Simulation summary

Formula & Space group & System & Method & Remark & Mean electron effective mass [m_e] \\
\hline
NaLiBeGeSe4 & I-4, tetragonal & -1% [001] uniaxial strain & DFT-r2SCAN & - & 0.68 \\
orthorhombic MgSiN2 & Pna21, orthorhombic & -0.8% [001] uniaxial strain & TASK & - & 0.38 \\
Sr2Ca4SeTe5 & C2/m, monoclinic & - & DFT-PBEsol & doubtful & 0.34 \\
LiAuH2S2 & Pm, monoclinic & under an applied pressure of 9 GPa & DFT-PBEsol & - & 0.39 \\
YGaO3 & Pm-3m, cubic & - & DFT-PBEsol & - & 0.48 \\
Sr2TiPbO6 & R3, rhombohedral & in the Sr2ZrPbO6 lattice & DFT-r2SCAN & - & 0.48 \\
Mg3FeO4 & Cmmm & - & r²SCAN+rVV10 & not the ground state; doubtful & 3.91 \\
LiS & I4/mmm, tetragonal & - & DFT-HSE06 & - & 0.54 \\